Simulation summary

* In2TeSe4(1 2 1) surface in I4/m: r²SCAN+rVV10 E_surf 0.4 J m-2
* Ca3Ga in Pnma: r2SCAN density 2.36 g/cm^3, atomisation energy per atom 2.58 eV atom⁻¹, DOS(EF) 0.365 per eV per atom